CrZrVO6 [P4_2nm] by HSE06 -> calculated least direct gap 2.17 eV
K2NaScF6 [I4/m] by HSE06 -> calculated least direct gap 9.33 eV, calculated band gap with spin-orbit coupling 9.32 eV
Cs3AuTe2 [R-3c] by HSE06 -> calculated least direct gap 2.76 eV, calculated band gap with spin-orbit coupling 2.54 eV, calculated least direct gap with spin-orbit coupling 2.54 eV
Ba3Sn2S7 [P2_1/c] by HSE06 -> calculated least direct gap 3.33 eV, calculated band gap with spin-orbit coupling 3.31 eV, calculated least direct gap with spin-orbit coupling 3.31 eV